According to r2SCAN meta-GGA, delta′-NbN (P63/mmc) (-0.8% uniaxial strain along [0001]) has a phonon-limited resistivity at 300 K of 17 μΩ cm. When unstrained NbN (phase not stated) is measured, the resistivity is 78 μΩ cm. According to DFT (PBEsol), Ti2W2CN3 (Pmm2, No. 25) has a phonon-limited resistivity at 300 K of 78 μΩ cm. According to r2SCAN meta-GGA, Ti3ZnAl3Si2 (P-62m) (remark: doubtful) has a phonon-limited resistivity at 300 K of 126 μΩ cm. At the DFT (PBEsol) level, NbTa5C6 (P-3m1) shows a phonon-limited resistivity at 300 K of 17 μΩ cm. According to r2SCAN meta-GGA, AlB2-type hafnium diboride has a phonon-limited resistivity at 300 K of 5 μΩ cm. As measured, it has a resistivity of 10 μΩ cm. According to DFT (PBEsol), ZrV2Mo3 (Cmmm, No. 65) has a phonon-limited resistivity at 300 K of 14 μΩ cm. At the r2SCAN meta-GGA level, TiWCu (P4/nmm, No. 129) (+3.6% (110) biaxial strain) shows a phonon-limited resistivity at 300 K of 19 μΩ cm. At the DFT (PBEsol) level, Cd3Zr (P4/mmm) shows a phonon-limited resistivity at 300 K of 12 μΩ cm. According to r2SCAN meta-GGA, Sn2AsTe (R-3m) has a phonon-limited resistivity at 300 K of 42 μΩ cm. According to DFT (PBEsol), Ti3Ir2Si3 (P-62m, No. 189) (keeping the Ti3Ir2Ge3 lattice) has a phonon-limited resistivity at 300 K of 62 μΩ cm. At the r2SCAN meta-GGA level, La2Rh3Al (R-3m, No. 166) shows a phonon-limited resistivity at 300 K of 26 μΩ cm. At the DFT (PBEsol) level, SrMgZnSi2 (I-4m2, No. 119) (keeping the SrAgZnSi2 lattice) shows a phonon-limited resistivity at 300 K of 33 μΩ cm.